Calculated properties

Compound; Symmetry; Method; Density of states within about 0.2 eV of the Fermi energy [states/eV per atom]; avg. Fermi velocity vF [10⁵ m/s]
Au2Yb; P6/mmm; LAK; 0.251; 10.00